crystal & space group & case & theory & remark & result \\
\hline
Zn₂SeTe & No. 156 & In dopant on a Zn site (In_Zn) (next to 1 Se and 3 Te), 1 in 18 & HSE06 & doubtful: it includes the strain energy of another functional's geometry & substitution energy 1.8 eV \\
CaAg2Ga & R-3m & (10-10) surface, 7.8 Å film & r²SCAN+D3(BJ) & - & workfunction 3.6 eV \\
AgNiSr₃ & No. 2 & neutral Ni monovacancy (V_Ni), 30-atom cell, from the pure elements & PET-OMat-S (machine-learned potential) & - & energy of formation 0.4 eV \\
PbSn3Te2Se2 & Cmmm & - & PBEsol0 & doubtful: it includes the strain energy of another functional's geometry & energy relative to the composition-weighted average of PbSn₃Te₄ and PbSn₃Se₄ in their Cmmm forms 41.44 meV/atom \\